First-principles data

compound, space group, theory, magnetocrystalline anisotropy constant K (PBE) [MJ/m³], PBE magnetic anisotropy energy (MAE) per magnetic atom [meV], orbital moment at the site with the largest magnetic moment (PBE) [Bohr magnetons]
MnNi2Pt, P4/mmm, PBE with spin-orbit coupling in second variation, 7.75, 0.810, 0.062
Li2FeInO4, I-4m2, PBE with spin-orbit coupling in second variation, 2.04, 1.017, 0.032
Ta2Fe3Co, P6_3/mmc, PBE with spin-orbit coupling in second variation, 2.17, 0.271, 0.102
NaMnWCl6, R3, PBE with spin-orbit coupling in second variation, -0.73, -0.492, 0.010
RbReF5, P4/mmm, PBE with spin-orbit coupling in second variation, -13.38, -11.038, -0.268